With HSE06-D3(BJ)//r²SCAN+rVV10, we obtain for the reaction NH3(g) + H* → NH2* + H2(g) (exchange with a surface group; the molecule's H atom bonds to the surface group's H atom, and the rest of the molecule stays on the surface) at a surface Ga atom on otherwise bare GaN(11-20) (A = 1.14 nm² per surface cell) (remark: not checked against measurements) an E_ads before reaction (negative = bound) of -1.92 eV, an energy of reaction between isolated reactants and isolated products of -0.10 eV, a ΔE_rxn from the separated reactants to the adsorbed products, prior to desorption of -0.20 eV and an energy needed to release the adsorbed product into the gas phase of 0.10 eV.
With HSE, we obtain for a nitrogen substitutional on fluorine in sellaite (magnesium fluoride) a zero-phonon transition energy for hole capture by the q = -1 defect of 6.20 eV, a Franck-Condon shift d_FC for capture of a hole by a center of charge -1 of 1.72 eV, an average phonon energy for hole capture in charge state -1 of 61 meV, a lower limit of the Huang-Rhys parameter for hole capture at q = -1 of 28.0, a classical hole capture barrier (q = -1) of 2.93 eV and a peak photon energy emitted if hole capture by the -1 charge state is radiative of 4.49 eV.
Calculations on an O atom (bonded to 3 Ga; to 2 Ga and 1 Zn without the defect; 2.82 Å from the defect) at interstitial H (charge +1; as a hydroxyl; nearest metals Ga at 2.3 Å, In at 2.4 Å, Ga at 2.5 Å, Ga at 2.8 Å and In at 3.0 Å) in amorphous In-Ga-Zn-O (In:Ga:Zn = 2:1:1) with LAK on r²SCAN geometries (remark: such values missed their lab check; a learned potential made the glass) yield a ¹⁷O QCC (C_Q) of 4.63 MHz.
With r²SCAN+rVV10, we obtain for a T-phase (P42/nmc) ZrO2 (110) film with 6 layers of metal ions and vacuum on both sides (both surfaces with 2 × (2 F in place of one O) per 26 Å² cell each, indexed to a 3.6 Å × 3.6 Å × 5.2 Å cell) (remark: not checked against measurements; it may have no barrier to the lower form; only metastable) a specific surface energy (mean of both faces, relative to the crystal and free HF and H2O at 0 K) of -1.3 J/m2, an E − E_ref (ref.: bulk monoclinic P21/c with isolated HF and H2O at 0 K) of -302.7 meV per cation, an E_sub per substitution of 2 F for one O on the pristine slab, using HF and producing H2O (negative when energetically favoured) of -2.855 eV, an E − E_min (E_min: lowest energy found for this film) of 39 meV per cation, an absolute electrostatic potential energy difference between the vacuum regions on either side of the slab of 0.12 eV and a change in ionization potential relative to the bare film (from the bulk VBM, averaged over both surfaces) of 0.15 eV.
With r²SCAN on r²SCAN+rVV10 geometries, we obtain for a Si atom (in C3H9OSi; bonded to O and 3 C) of reacted SiMe3(OMe) (split into C3H9OSi (on Al and Ru) and CH3 (on Al and Ru)) on bare RuAl(110) (coverage 1.00 per nm²) (remark: other products may be lower) a ground-state Bader charge of Si of 2.89 e, an atoms-in-molecules (AIM) charge on Si with the core vacancy present and its charge counted of 2.20 e and a gain in QTAIM electron population of the adsorbate due to the core hole (exaggerates the charge transfer) of 0.39.
Calculations on SiI3 adsorbate on the silicon-terminated (111) face of TiSi2 in the C54 structure with rev-vdW-DF2 yield a net charge of the adsorbed species by Bader analysis of -0.48 e, an adsorption-induced work function change at a coverage of one adsorbate per 1.36 nm² of 0.46 eV and a highest harmonic wavenumber of the adsorbate of 314 1/cm.
Calculations on HF adsorbed on bare 4H-SiC(11-20) (coverage 0.93 per nm², reacted: split into F (on Si) and H (on C), 1 F-H bond opened) with r²SCAN+rVV10 yield a min. d(F–Si), adsorbate F to surface Si of 1.59 Å and a min. d(H–C), adsorbate H to surface C of 1.10 Å.
Calculations on S on O's site in HfO2 in Pca21 (on the 4a site with 3 Hf + 1 O neighbours at a mean 2.21 Å) with DD-RSH-CAM (remark: this charge state isn't settled) yield a minimum S–Hf interatomic distance in charge state -2 of 2.39 Å, an off-centre displacement of the S atom at charge -2 of 0.36 Å, a minimum S–Hf interatomic distance in charge state -4 of 2.40 Å and an off-centre displacement of the S atom at charge -4 of 0.39 Å.
Calculations on the polar dissociation of an isolated FeBr2(CO) molecule to FeBr(CO)⁺ and Br⁻ by electron impact with ωB97M-V//ωB97X-D3(BJ) (remark: not checked against measurements) yield a 0 K thermochemical threshold energy of 7.80 eV.
With transition-state theory on r²SCAN+rVV10, we obtain for bis(ethylcyclopentadienyl)ruthenium adsorbed on a full inhibitor layer of acetic acid (bound by AcOH → C2H3O2* + ½ H2; 7.6 per nm²), less one molecule per cell, on bare Ru(0001) slab (in-plane cell area 1.57 nm², pressure of the gas 10 Pa) (remark: not checked against measurements; with estimated vibrations) a log10 θ_eq of the intact molecule at 250 °C, neglecting reactions of -8.9.
Calculations on a free pair of neutral neon and tin atoms (lowest electronic state found, classical scattering, repulsive part of the potential, vs. center-of-mass energy) with scalar-relativistic MP2 (remark: not checked against measurements) yield a momentum-transfer cross section at 100 eV of 3.45 Å², a momentum-transfer cross section at 300 eV of 2.07 Å², a momentum-transfer cross section at 1000 eV of 1.01 Å² and a momentum-transfer cross section at 3000 eV of 0.473 Å².
With r²SCAN on HSE06 geometries, we obtain for the vacancy-magnesium pair (V_Zn–Mg_Zn) in IGZO (InGaZnO4) in P2/m (Ga and Zn ordered in rows, charge -1, spin 1/2, about C1 symmetry, nucleus: O with 2 Ga at 1.87 to 2.15 Å and 2 Zn at 2.00 to 2.03 Å, 2.53 Å from the atom with the most spin) (remark: this charge is never the stable one) a ¹⁷O quadrupole coupling constant of -2.69 MHz and a ∫(ρ↑ − ρ↓) dV over the atom's Voronoi cell of 0.083 electrons.
With ωB97M-V//ωB97X-D3(BJ), we obtain for gaseous AlCl(NiPr2) (name: chloro(diisopropylamido)aluminium) a proportion of Al 3s character in the vertically ionised molecular orbital of 42 %, a proportion of Al 3p character in the vertically ionised molecular orbital of 30 %, a proportion of Cl 3p character in the vertically ionised molecular orbital of 12 %, a proportion of N 2p character in the vertically ionised molecular orbital of 5 %, a vacated-MO fraction outside the free atoms' occupied AO shells (vertical ionization) of 6 % and a root-mean-square (RMS) radius of the orbital from which the electron is removed in vertical ionization of 1.8 Å.
With CCSD(T)//ωB97X-D3(BJ), we obtain for the gas-phase dissociative electron attachment e⁻ + Si(nPr)Cl → Si(nPr) + Cl⁻ (remark: not checked against measurements) a 0 K thermochemical threshold energy of 0.97 eV.
With scalar-relativistic r²SCAN, we obtain for a free pair of neutral calcium and rubidium atoms (lowest state found, E_int/V_nn, with V_nn the nuclear repulsion energy) (remark: not checked against measurements) a screening function at an interatomic distance of 0.6 Å of 0.0434, a screening function at an interatomic distance of 0.7 Å of 0.0319, a screening function at an interatomic distance of 0.8 Å of 0.0239, a screening function at an interatomic distance of 0.9 Å of 0.0179, a screening function at an interatomic distance of 1 Å of 0.0132 and a screening function at an interatomic distance of 1.1 Å of 0.0101.
Calculations on the elementary step *Zn(C2H5) + *RhF6 → *Zn(C2H5)F + *RhF5 on the Rh(111) surface with r²SCAN+rVV10//rev-vdW-DF2 (remark: the same calculation in rev-vdW-DF2 missed its lab check; the energy of spin polarization is rev-vdW-DF2's; the saddle is only one stage's, and another may be higher; DFT didn't follow the whole path; the slab's lower magnetic state isn't used; the top lies below the separated reactants or products) yield a transition-state energy relative to the separately adsorbed reactants of -0.70 eV.
Calculations on wurtzite AlN with B on 8.33% of the cation sites, with the dopants filling whole columns along c (stress-free, Al44B4N48 cell) with r²SCAN yield a static relative permittivity ε_r normal to c at constant strain of 8.15 and a c-axis static dielectric constant, strain-clamped of 9.46.
With r²SCAN-D4//PBE0-D3(BJ), we obtain for the gas-phase reaction IrCl(PF3)2 + NH3 → Ir(NH2)(PF3)2 + HCl (remark: not checked against measurements; the saddle lies below the separated products; the barrier from the reactants' complex may be much higher) a H_TS − ΣH(separated reactants) at 298 K, one step of 45.5 kJ mol⁻¹.
Calculations on Mo-site-doped 2H-MoSe2 (P63/mmc) with an atomic ratio Nb/(Mo + Nb) of 3.12% (5.0×10²⁰ cm⁻³) (neutral dopants periodically arranged in the layered bulk, cell fixed to the undoped r2SCAN+rVV10 one, spin-orbit interaction omitted) with LAK on r²SCAN+rVV10 geometries (remark: the same calculation in HSE06 missed its lab check; the sampled k-points may miss some valleys) yield a conductivity effective mass of the undoped host with an equal hole concentration in jellium of 0.988 mₑ and an unscreened plasma frequency ħω_p (undoped host, same hole density, compensating jellium) of 0.839 eV.
Calculations on the etch step (*Ge)2(*GeBr)GeBr + HBr(g) → (*Ge)(*GeBr)GeBr2 + *GeH (HBr breaking the Ge-Ge back bond) on (2×1) Ge(100) with one bromine atom chemisorbed on each atom of the surface dimers (simulation cell of 1.28 nm²) with r²SCAN+rVV10 (remark: this method missed its lab check on barriers; a higher saddle may lie on the way; a lower path may exist) yield an activation energy E_a with respect to the adsorbed reactant state of 1.76 eV, a transition-state energy minus the sum of the isolated reactant energies of 1.54 eV, a ΔE‡_rev of 1.07 eV and an overall energy barrier (largest rise from any state to a later one) of 1.76 eV.
Calculations on a free pair of neutral magnesium and sulfur atoms (lowest-energy electronic solution found, head-on encounter, energy as E_CM) with scalar-relativistic r²SCAN (remark: not checked against measurements) yield an internuclear separation at closest approach for E = 1000 eV of 0.388 Å and an internuclear separation at closest approach for E = 3000 eV of 0.2364 Å.
Calculations on the gas-phase reaction Bi(OH)3 → Bi(OH)2 + OH with PBE0-D3(BJ) (remark: not checked against measurements) yield a bond dissociation enthalpy (BDE) at 298 K of 322.4 kJ mol⁻¹ and a molar reaction entropy Δ_rS_m at 298 K and 1 bar of 165 J/(mol K).
Calculations on Hf0.5Zr0.5O2 (polar orthorhombic Pca2₁) doped with Ca on 3.12% of the cation sublattice and charge-balanced by vacancies on 1.56% of O sites ((001) film, -1% biaxial strain, Zr16Hf15CaO63 SQS cell, homogeneous polarization switching via Pbcm with O crossing the cation planes) with GGA-PBEsol (remark: not checked against measurements) yield a ferroelectric switching barrier of 147.6 meV per formula unit, an end-point energy difference of the switching path (final minus initial) at fixed dopant arrangement of 0.7 meV per formula unit and a ½ΔP on switching, c-axis component of 65.3 μC cm⁻².
Calculations on 2,2,6,6-tetramethyl-3,5-heptanedione (enol) adsorbed on methylated amorphous SiO2 (a model of SiOCH), with 2.8 Si-CH3 and 1.4 OH per nm² (1.45 nm² cell, gas at 10 Pa) with transition-state theory on optB88-vdW//r²SCAN+rVV10 (remark: not checked against measurements; one patch of a glass that a learned potential made; the slab may have a lower form) yield a log10 θ_eq of the intact molecule at 250 °C, neglecting reactions of -2.6.